HSE06 hybrid DFT predicts that N on O's site next to interstitial H in hexagonal La2O3 (P-3m1) (charge +1, spin 1/2, on the O site with 6 La at a mean 2.73 Å, about C1 symmetry, nucleus: La with 6 O at 2.27 to 2.69 Å, 1 H at 2.52 Å and 1 N at 2.92 Å, 2.92 Å from the atom with the most spin) (remark: this charge is never the stable one; the isotropic part lacks core polarization) has an isotropic ¹³⁹La hyperfine coupling a of 7.26 MHz and an axial ¹³⁹La hyperfine coupling b (A∥ = a + 2b) of 17.0 MHz. r2SCAN on r2SCAN+rVV10 geometries gives a Hf atom (in C6H18HfN3; bonded to 3 N, and to Ge of the surface) of the adsorbed product of the step Ge-H* + Hf(NMe2)4 → Ge-Hf(NMe2)3* + HNMe2 on H-terminated Ge(111) (one H per top-layer Ge atom) (0.80 nm⁻² coverage) (remark: the product may have lower forms) a Bader charge of Hf (ground state) of 2.15 e. r2SCAN + harmonic transition-state theory gives oxygen hopping between interstitial positions in trigonal divanadium nitride (V$_{2}$N) (#162) (parallel to the (001) plane, where diffusion is fastest, p(O$_{2}$) = 1 bar, dilute limit, compound formation neglected) (remark: not checked against measurements; one saddle of the network is mostly a move of host atoms, with an assumed prefactor; beyond the dilute limit, so only a formal value) a log10 of the permeability in atoms/(m s) (100 °C) of 28.1, a log10 of the permeability in atoms/(m s) (400 °C) of 23.2 and a log10 of the permeability in atoms/(m s) (800 °C) of 21.0. rev-vdW-DF2 predicts that an adsorbed zinc cluster of 4 atoms on single-layer MoS$_{2}$ (putative global minimum, unreacted with the surface) (remark: the same calculation in r2SCAN+rVV10 missed its lab check) has a binding energy per atom against isolated adatoms (positive if bound) of 0.15 eV, an energy to detach one atom as an isolated adatom of 0.19 eV, an energy per atom relative to the bulk metal of 0.79 eV, a binding energy per atom against free atoms (positive if bound) of 0.31 eV and an energy to split into adsorbed clusters of 2 and 2 atoms of 0.40 eV. TASK gives Ga_As near the Al$_{2}$O$_{3}$/cation-terminated In$_{0.5}$Ga$_{0.5}$As(001) interface (at 8.0 Å into In$_{0.5}$Ga$_{0.5}$As off interface 1, the cation-terminated In$_{0.5}$Ga$_{0.5}$As (001) upper face bordering Al$_{2}$O$_{3}$, with bonds to 2 Ga and 2 In) (remark: one site in one model; the same calculation in HSE06 missed its lab check) a transition level above valence band of In0.5Ga0.5As (0/-1) of 0.36 eV and a transition level above valence band of In0.5Ga0.5As (-1/-2) of 0.76 eV. r2SCAN meta-GGA gives a Si dangling bond (backed by three Si) with Sb in place of the Si near the interface of Si2N2O on Si(001) (1.0 Å into the Si from interface 2) (remark: one site in one model; not checked against measurements) a passivation reaction energy (negative if exothermic) exchanging atoms with rhombohedral Sb and Si (Fermi level at mid-gap of Si) of -0.94 eV. r2SCAN+rVV10 predicts that Sn-alloyed polar Pca2₁ HfO$_{2}$ with Sn on 6.25% of cation sites (+2% biaxial strain relative to the polar phase's (001) plane, lowest-energy orientation for this phase, one Hf$_{30}$Sn$_{2}$O$_{64}$ SQS cell) (remark: not checked against measurements) has a shortest edge of the pseudocubic cell of 4.964 Å, a middle edge of the pseudocubic cell of 5.116 Å and a longest edge of the pseudocubic cell of 5.340 Å. HSE06 hybrid DFT gives C on O's site next to La on Zr's site in monoclinic ZrO2 (P21/c) (charge 0, spin 1/2, on the O site with 4 Zr at a mean 2.21 Å, about C1 symmetry, nucleus: Zr with 6 O at 2.02 to 2.39 Å and 1 C at 2.15 Å, 2.15 Å from the atom with the most spin) (remark: the isotropic part lacks core polarization) an axial ⁹¹Zr hyperfine coupling b (A∥ = a + 2b) of -1.34 MHz.